Calculated properties

We ran r2SCAN+rVV10 on a single V adatom on TiN(111), with a full layer of O in the places of the next N (remark: this method missed its lab check on metal adatoms; functionals disagree on its spin; an idealized termination) and found that its adsorption energy from the free atom (negative if bound) is -4.242 eV.
When F on O's site next to Y on Hf's site in HfSiO4 in I41/amd (in its lowest form at each charge) is calculated with DD-r2SCAN (remark: not checked against measurements), the relaxation volume (charge 0) is 8.5 Å³, the slope of the formation energy with tensile biaxial strain in the (001) plane (charge 0) is -166 meV/%, the slope of the formation energy with tensile strain under uniaxial stress along [100] (charge 0, minimum over orientations) is -94 meV/% and the slope of the formation energy with tensile strain under uniaxial stress along [100] (charge 0, maximum over orientations) is -63 meV/%.
We ran TASK on an O vacancy with added H near the interface of SiO2 on relaxed Si0.5Ge0.5(001) (0.0 Å into the amorphous SiO2 from interface 1) (remark: one site in one model; shallow levels aren't counted) and found that its stable charge with the Fermi level at the VBM of Si0.5Ge0.5 is 1 e and its stable charge with the Fermi level at the CBM of Si0.5Ge0.5 is -1 e.
We ran r2SCAN+rVV10 on a free-standing (100) film of 6 cation layers cut from cubic (fluorite, Fm-3m) CeO2 (at -2% biaxial strain, bare) (remark: not checked against measurements) and found that its surface energy (mean of both faces, relative to the equally strained crystal) is 1.92 J/m², its energy relative to the bulk cubic (fluorite, Fm-3m) phase without strain is 607.6 meV per cation, its energy of the equally strained crystal that it was cut from relative to the bulk cubic (fluorite, Fm-3m) phase without strain is 41.9 meV per cation and its magnitude of the difference between its faces' vacuum levels is 0.00 eV.
When a tungsten substitutional on aluminum in AlN (charge state +2, 1 unpaired electron, free-carrier scattering neglected, defect concentration 1×10²⁰ cm⁻³, directionally averaged) is calculated with r2SCAN + T-matrix and Boltzmann transport (remark: this method missed its lab check on dopants that give free carriers; the defect's scattering is probably a little low; leaves out scattering by the defect's spin or reorientation; the force constants are rough), the lattice thermal conductivity at 300 K (with only the defect's force-constant change) is 149 W/(m K).
We ran RPBE on rescaled r2SCAN geometries on the F-O complex (off-center substitutional F at the Co site, interstitial O) in Co in Fm-3m (108-site supercell, F–O distance 2.43 Å, no shared host neighbors, F coordinated by 4 Co and O by 5 Co) (remark: not checked against measurements; may include binding to the vacancy beside F; the interaction reaches far, so further shells and periodic images may matter) and found that its binding energy (positive if they attract) is 1.038 eV.
When a Ga atom (bonded to 5 O; 2.90 Å from the defect) at interstitial H (charge -1; as a hydroxyl; nearest metals Ga at 2.4 Å, Ga at 2.5 Å, Zn at 2.8 Å, Ga at 2.9 Å and Ga at 3.0 Å) in a-Ga-Zn-O (cation ratio Ga:Zn = 5:1) is calculated with HSE06 on r2SCAN geometries (remark: such values missed their lab check; a learned potential made the glass; metals trap two of the electrons; includes a lasting rearrangement of the glass), the quadrupole coupling C_Q of ⁷¹Ga is 23.6 MHz.
We ran TASK on interstitial hydrogen near the interface between amorphous Al2O3 and bixbyite In2O3(001) (site in a-Al2O3 at 1.2 Å from interface no. 1, bound to 1 O in the +1 state and to 2 In in the -1 state) (remark: one site in one model; one charge is only metastable; the same calculation in HSE06 missed its lab check) and found that its transition level above valence band of bixbyite In2O3 (+1/0) is 5.30 eV.